## Li₂EuGeS₄ [I4̄2m]
r2SCAN results
root-mean-square displacement of Li along one axis at 298 K: 0.143 Å
root-mean-square displacement of Eu along one axis at 298 K: 0.104 Å
root-mean-square displacement of Ge along one axis at 298 K: 0.087 Å
root-mean-square displacement of S along one axis at 298 K: 0.102 Å